Computed values

Sc3Pd2 (P4/mbm) was studied in PET-MAD-S 1.6 (machine-learned potential), where its elastic constant C44 equals 34.68 GPa and its Poisson's ratio (Hill average) equals 0.422.
In the lab, CuAlTe2 (chalcopyrite, I-42d) shows a Debye temperature of 303 K. Within GGA-PBEsol, CuAlTe2 (P3m1) is found to have an elastic constant C44 of 15.84 GPa, a Poisson's ratio (Hill average) of 0.347, a longitudinal speed of sound in a polycrystal of 3.873 km/s, a transverse speed of sound in a polycrystal of 1.876 km/s and an elastic Debye temperature of 209.3 K.
Within PET-OMat-S (machine-learned potential), CaPtSn (P-62m) is found to have an elastic constant C44 of 41.23 GPa, a Poisson's ratio (Hill average) of 0.332, a longitudinal speed of sound in a polycrystal of 3.672 km/s, a transverse speed of sound in a polycrystal of 1.840 km/s and an elastic Debye temperature of 217.2 K.
RbLiTe (P4/nmm) was studied in GGA-PBEsol, where its elastic constant C44 equals 8.79 GPa, its Poisson's ratio (Hill average) equals 0.257, its longitudinal speed of sound in a polycrystal equals 2.987 km/s, its transverse speed of sound in a polycrystal equals 1.708 km/s and its elastic Debye temperature equals 179.3 K.
Within SevenNet-l3i5 (machine-learned potential), BaIr2PdGa4 (R-3m) is found to have an elastic constant C44 of 27.04 GPa, a Poisson's ratio (Hill average) of 0.353, a longitudinal speed of sound in a polycrystal of 3.503 km/s, a transverse speed of sound in a polycrystal of 1.668 km/s and an elastic Debye temperature of 208.7 K.
Within PET-MAD-S 1.6 (machine-learned potential), Y3AuAl3Ge2 (P-62m) is found to have an elastic constant C44 of 61.87 GPa, a Poisson's ratio (Hill average) of 0.269, a longitudinal speed of sound in a polycrystal of 4.795 km/s, a transverse speed of sound in a polycrystal of 2.694 km/s and an elastic Debye temperature of 327.5 K.
Within MACE-MPA-0 (machine-learned potential), VMoTaO6 (P-421m) (remark: doubtful: it relaxed to a cell whose proportions differ from the given one's by over 8%) is found to have an elastic constant C44 of 69.03 GPa and a Poisson's ratio (Hill average) of 0.322.
Within MACE-MPA-0 (machine-learned potential), ZrCu2Sn (P63/mmc) is found to have an elastic constant C44 of 50.61 GPa, a Poisson's ratio (Hill average) of 0.365, a longitudinal speed of sound in a polycrystal of 4.662 km/s, a transverse speed of sound in a polycrystal of 2.152 km/s and an elastic Debye temperature of 280.5 K.